Calculated properties

r2SCAN+rVV10 gives the reaction O-Hf(NEtMe)3* + O → O-HfO(NEtMe)2* + NEtMe (ligand's substitution by a radical; following O-H* + Hf(NEtMe)4 → O-Hf(NEtMe)3* + HNEtMe; the grafted Hf is bonded to two O of the surface) on hydroxylated monoclinic HfO$_{2}$(-111) with 2.3 terminal and 2.3 bridging OH/nm² (surface cell area 1.31 nm²) (remark: an electron probably moves on adsorption; its electronic state is in doubt; the surface has already gained unpaired spins) a change in the pre-reaction adsorption energy on including ZPE of 0.01 eV.